low-density a-InGaZnO<sub>4</sub> model with ρ = 5.53 g·cm⁻³, Ga atom (bonded to 4 O; 3.39 Å from the defect) at interstitial H (charge -1; as a hydroxyl; nearest metals Zn at 2.4 Å, Zn at 2.5 Å, Zn at 2.6 Å, In at 3.3 Å and Ga at 3.4 Å) by r²SCAN (remark: such values missed their lab check; a learned potential made the glass; it may ionize in a larger cell; metals trap two of the electrons, and in HSE06 such forms are almost never as stable as charge +1; includes a lasting rearrangement of the glass) → quadrupole interaction constant C_Q of the ⁷¹Ga nucleus -11.7 MHz, quadrupolar asymmetry parameter η<sub>Q</sub> 0.69